{"compound": "PtSbTa6", "space_group": "Pm-3", "method": "r2SCAN", "calculated Eg (with SOC) [eV]": 0.00}
{"compound": "BaBi2Pt", "space_group": "Cmcm", "method": "r²SCAN+rVV10", "calculated Eg (with SOC) [eV]": 0.00}
{"compound": "FrIrO3", "space_group": "P63/mmc", "method": "HSE06", "calculated Eg (with SOC) [eV]": 0.00}
{"compound": "MoTa3", "space_group": "Immm", "method": "r2SCAN", "calculated Eg (with SOC) [eV]": 0.00}
{"compound": "AsBiCa4N", "space_group": "I4mm", "method": "r²SCAN+rVV10", "calculated Eg (with SOC) [eV]": 0.00}
{"compound": "B4CeRe", "space_group": "Pbam", "method": "r2SCAN", "calculated Eg (with SOC) [eV]": 0.00}
{"compound": "Zr6CrSn2", "space_group": "P-62m", "method": "r2SCAN", "calculated Eg (with SOC) [eV]": 0.00}
{"compound": "Au2PtY", "space_group": "I4/mmm", "method": "r2SCAN", "calculated Eg (with SOC) [eV]": 0.00}
{"compound": "Pd8Pt2Sb", "space_group": "C2/m", "method": "r2SCAN", "calculated Eg (with SOC) [eV]": 0.00}
{"compound": "HfP4Pd4Zr2", "space_group": "Pm", "method": "HSE06", "calculated Eg (with SOC) [eV]": 0.00}
{"compound": "ZrTiTe", "space_group": "Pnma", "method": "HSE06", "calculated Eg (with SOC) [eV]": 0.00}
{"compound": "Sr2InBi4", "space_group": "P-4m2", "method": "r²SCAN+rVV10", "calculated Eg (with SOC) [eV]": 0.00}